Computed values

According to r2SCAN meta-GGA, He interstitial migration in hexagonal tantalum nitride TaN in No. 189 (at the highest saddle for diffusion along [001], He next to 3 Ta and 3 N) has a minimum He-Ta distance of 1.72 Å, a minimum He-N distance of 1.93 Å, a separation of the helium atom from the closest ideal He-neighboring tantalum lattice site of 1.54 Å and a He jump distance of 1.55 Å.